Formula  Space group  Case  Method  Remark  Result
wurtzite AlN  P63mc, No. 186  complex of a C-for-N substitution and a Hf-for-Al substitution, charge +1, spin 1/2, about C3v symmetry, nucleus: Al with 3 N at 1.87 to 1.89 Å and 1 C at 1.97 Å, 1.97 Å from the atom with the most spin, mean of 3 alike  DD-PBE0 on HSE06 geometries  the isotropic part lacks core polarization  isotropic ²⁷Al hyperfine coupling a -23.4 MHz; axial ²⁷Al hyperfine coupling b (A∥ = a + 2b) 1.85 MHz
wurtzite ZnO  P63mc, No. 186  complex of a N-for-O substitution and a Zn vacancy, N↑ − N↓ equivalent to 2 μB at q = -1 and 1 μB at q = -2  DD-r2SCAN + one-dimensional multiphonon theory with HSE06 coupling  one charge is never the lowest (negative U); such values missed their lab check badly, and real capture can be far faster  direct multiphonon capture cross-section at 300 K (electron capture at charge -1) 1.6e-18 cm²
Hf on In's site near the interface of amorphous HfO2 on amorphous In3GaZn2O8  -  3.1 Å into the amorphous In3GaZn2O8 from interface 1, at a site bonded to 5 O  HSE06 hybrid DFT  one site in one model; shallow levels aren't counted  stable charge across the gap of amorphous In3GaZn2O8 1 e
4H-SiC  -  complex of an O-for-C substitution and a S-for-C substitution, 4H polytype, charge +1, spin 1/2, on the hexagonal site of C and the hexagonal site of C, about C1 symmetry, nucleus: Si with 3 C at 1.83 to 1.85 Å and 1 S at 2.17 Å, 4.55 Å from the atom with the most spin  PBEsol on HSE06 geometries  probably depends on the cell's size; sensitive to the k-mesh; rough, as it's sensitive to the k-mesh; the isotropic part lacks core polarization  isotropic ²⁹Si hyperfine coupling a -50.3 MHz; axial ²⁹Si hyperfine coupling b (A∥ = a + 2b) -1.07 MHz
aluminum oxide (Al2O3)  -  primary knock-on aluminum atom, corundum structure, PKA coordinated by 6 O, 190-atom supercell at 0 K, recoil direction [0.22 -0.47 0.25 1], 41° from the direction to a bonded neighbor, impact parameter 0.7 Å with the Al atom 2.6 Å ahead, single trajectory, PKA energy 39.1 eV  r2SCAN molecular dynamics  -  potential energy over the perfect crystal's (at 36.32 fs) 23.28 eV; potential energy over the perfect crystal's (at 54.84 fs) 23.05 eV; potential energy over the perfect crystal's (at 80.67 fs) 22.30 eV; potential energy over the perfect crystal's (at 120.81 fs) 19.22 eV; potential energy over the perfect crystal's (at 182.57 fs) 16.42 eV; potential energy over the perfect crystal's (at 271.43 fs) 12.22 eV
gas-phase ligand-exchange intermediate (reactants TaI5 + TiCl4, products TaClI4 + TiCl3I)  -  singlet state, old and new bonds both present  PBE0-D3(BJ)//ωB97X-D3(BJ)  not checked against measurements  enthalpy at 298 K relative to the separated reactants -34.0 kJ/mol
polar o-phase (Pca21) Hf0.5Zr0.5O2(001) capacitor with LaO-terminated LaNiO3(001) top and bottom electrodes shorted together  -  8 cation planes thick, ordered alloy, cubic perovskite LaNiO3 strained to fit the film, abrupt single-domain model, polarization counted from cubic fluorite  PBEsol on r2SCAN+rVV10 geometries  the same calculation in HSE06 missed its lab check; the electrode is strained by up to 6.2%; an electrode reconstructed  electron barrier (interface that the polarization points away from) 2.70 eV; electron barrier (interface that the polarization points toward) 2.35 eV; hole barrier (interface that the polarization points away from) 1.31 eV; hole barrier (interface that the polarization points toward) 1.65 eV
SnO2 model cluster SnF3-OSn(OH)3 at the second transition state of its tin–oxygen bond scission by HCl in aqueous medium  -  3 further explicit waters, etchant at 1 mol/L, its parts already together, a path on which the metal first binds the new group; at this point: Sn-O breaks  ωB97M-V/SMD//B3LYP-D4  -  intrinsic atomic orbital charge on the central Sn 1.96 e; intrinsic atomic orbital charge on the leaving O -0.93 e
rearranged form of amorphous Si3N4 with NH2 and NH  -  one impact of a neutral 25 eV H atom, incident along the normal, aimed at a point 0.1 Å from the highest Si atom, on a line that passes 0.60 Å from H 0.7 Å above the top and 0.66 Å from N at the top, slab at 0 K, depths below the host's highest atom, negative above it  r2SCAN molecular dynamics  one trajectory, not a mean; a learned potential made the glass  kinetic energy of the projectile (at 22.2 fs) 19.77 eV
H_i near Al2O3/In-terminated InP(001)  -  1.7 Å into the InP from interface 2, the lower cation-terminated (001) face of InP against Al2O3, bonded to 1 P at charge +1, bonded to 1 P at charge -1  TASK  one site in one model; its depth differs with its charge; the same calculation in HSE06 missed its lab check  effective correlation energy U (charge 0) -0.13 eV
cubic intermetallic RuAl  Pm-3m, No. 221  randomly distributed substitutional Sb on Al sites, c = 25.0/100 per lattice site, or 50% relative to Al sites only, static ions, directional average  LDA + Kubo-Greenwood on PBEsol geometries  the extrapolation to zero broadening is over 20% unsure  residual resistivity 30.4 μΩ cm; residual resistivity per defect concentration 1.2 μΩ cm per % of sites
reaction Rh(C2H4)2(acac)* → Rh(C2H4)(acac)* + C2H4* on Rh(111) precovered with 10.2 H per nm²  -  1.57 nm² cell, acac: acetylacetonate  RPBE//rev-vdW-DF2  DFT didn't follow the whole path; the reactant is unbound in this method, so this means little  activation barrier from the adsorbed reactant 0.34 eV
cubic intermetallic RuTi  Pm-3m, No. 221  Mg-for-Ti substitution  RPBE on r2SCAN geometries  not checked against measurements; may not be converged with the cell's size  solution energy (against bulk Mg and bulk Ti) 0.93 eV
cubic Sc2O3  Ia-3  N on O's site next to interstitial H, in its lowest form at each charge  HSE06 hybrid DFT  not checked against measurements  relaxation volume (charge 0) 3.3 Å³; slope of the formation energy with tensile biaxial strain in the (001) plane (charge 0, minimum over orientations) -56 meV/%; slope of the formation energy with tensile biaxial strain in the (001) plane (charge 0, maximum over orientations) -21 meV/%; slope of the formation energy with tensile strain under uniaxial stress along [110] (charge 0, minimum over orientations) -39 meV/%; slope of the formation energy with tensile strain under uniaxial stress along [110] (charge 0, maximum over orientations) 2 meV/%
amorphous In-Ga oxide (In:Ga = 2:1)  -  O atom (bonded to 1 In and 2 Ga; 3.15 Å from the defect) at an O vacancy (charge +2; the missing O was bonded to 3 Ga; nearest metals Ga at 2.2 Å, Ga at 2.5 Å, Ga at 2.6 Å, Ga at 2.8 Å and Ga at 3.1 Å)  LAK on r2SCAN geometries  such values missed their lab check; a learned potential made the glass; the structure isn't a minimum in HSE06  quadrupole coupling C_Q of ¹⁷O 4.18 MHz
the second intermediate in the aqueous cleavage of the Si-Si bond of SiH(SiH3)2-SiH3 (a cluster model of silicon) by OH⁻  -  2 further explicit waters, etchant at 1 mol/L, associative path; at this point: with the bond broken and a new group on the center  ωB97M-V/SMD//B3LYP-D4  -  intrinsic atomic orbital charge on the central Si 0.67 e; intrinsic atomic orbital charge on the leaving Si -0.23 e; Si-O Wiberg bond order (new bond) 0.75
(2×2)-O/Ir(111), 0.25 ML in fcc hollow sites  -  band of the C-C stretch of CH bonded to two C and Ru (mixed with the bend of CH bonded to two C and Ru; C-C stretch of CH2 bonded to two C; the 3rd highest in wavenumber of 4 such; one mode per cell) at the reacting site after the step Ru(EtCp)2 → C14H17Ru* + H* (Ru(EtCp)2 dissociates at a C-H bond of an ethyl's CH3), supercell cross-section 1.0 nm²  DFT (PBEsol)  not checked against measurements; the product may have lower forms  infrared intensity (per cell, field normal to the surface) 0.4 km/mol
a-GaZnO (Ga:Zn = 1:2)  -  O atom (neighbours Zn at 1.82 Å (which has 3 O), Ga at 1.87 Å (4 O), Zn at 1.97 Å (4 O); 3.85 Å from the defect) at an O vacancy with one H 2.1 Å away (charge +1; as H on metal; the missing O was bonded to 3 Ga; the metals nearest to the vacant site are Ga at 1.9 Å, Ga at 2.2 Å, Ga at 2.4 Å, Zn at 2.6 Å and Zn at 2.7 Å)  r2SCAN meta-GGA  not checked against measurements; a learned potential made the glass; without the cell's charged background, about 0.2 eV higher per unit of positive charge; with the core hole its sign may differ  initial-state O 1s binding-energy shift (relative to its element's mean in the defect-free film) 0.31 eV; initial-state O 1s binding-energy shift (relative to the same atom without the defect) 0.59 eV
orthorhombic hafnium oxide (HfO2)  Pca21, No. 29  complex of a C-for-O substitution and a C-for-O substitution, charge +1, spin 1/2, on the O site with 4 Hf at a mean 2.18 Å and the O site with 4 Hf at a mean 2.18 Å, about C1 symmetry, nucleus: Hf with 5 O at 2.03 to 2.22 Å and 2 C at 2.23 to 2.26 Å, 2.23 Å from the atom with the most spin  HSE06 hybrid DFT  the electron may be partly the host's own  net spin on the atom (in its Voronoi cell) 0.121 electrons; net p spin on the atom (in its PAW sphere) 0.005 electrons; net d spin on the atom (in its PAW sphere) 0.108 electrons
isolated Zr atom on defective free-standing ML 1H-MoSe2 (one V_Se, upper Se sublayer)  -  -  RPBE on r2SCAN+rVV10 geometries  the same calculation in r2SCAN+rVV10 missed its lab check  binding energy (at its deepest site, against the free atom, positive if bound) 5.96 eV; energy relative to an adatom on the pristine sheet (at its deepest site) -4.08 eV
reaction Si2H6* → 2 SiH3* on Co/Si-terminated CoSi(100) precovered with 0.6 iPr-dad per nm²  -  1.56 nm² cell, iPr-dad: 1,4-diisopropyl-1,4-diazabutadiene  optB88-vdW//rev-vdW-DF2  the same calculation in rev-vdW-DF2 missed its lab check on clean surfaces' barriers  reverse activation barrier from the separately adsorbed products 0.91 eV; energy of the transition state relative to the gas-phase reactant -1.64 eV
elementary step CH3CHCHC(CH3)O* → CH3CCHC(CH3)O* + H* on the Al/Cu-terminated θ-CuAl2(101) surface  -  -  harmonic transition-state theory on r2SCAN+rVV10//rev-vdW-DF2  the same calculation in rev-vdW-DF2 missed its lab check on barriers  log10 of the forward rate constant in s⁻¹ (200 °C) 1.4; log10 of the forward rate constant in s⁻¹ (300 °C) 3.5; log10 of the forward rate constant in s⁻¹ (400 °C) 5.0; log10 of the reaction probability per collision from the gas (300 °C) 0.0
OH-terminated bixbyite In2O3(111) with a bridging OH density of 3.4 nm⁻²  -  O atom (in C2H3O2; bonded to C, and to In of the surface; accepting an H bond from O) of reacted acetic acid (split into C2H3O2 (on In) and H (on O)), coverage 0.56 × 10¹⁴ cm⁻²  r2SCAN on r2SCAN+rVV10 geometries  other products may be lower  Bader charge of O (ground state) -1.26 e; Bader charge of O (with the core hole, counting its charge) -0.74 e; adsorbate's gain of Bader electrons with the core hole (which overstates the charge transfer) 0.22
the reaction CH3OH* → CH3O* + H* on Mo(110) precovered with 3.6 PF3 per nm²  -  1.12 nm² cell  harmonic transition-state theory on RPBE//rev-vdW-DF2  -  log10 of the forward rate constant in s⁻¹ (200 °C) 10.6; log10 of the forward rate constant in s⁻¹ (300 °C) 11.1; log10 of the forward rate constant in s⁻¹ (400 °C) 11.4; log10 of the backward rate constant in s⁻¹ (300 °C, per site at unit coverages) -0.3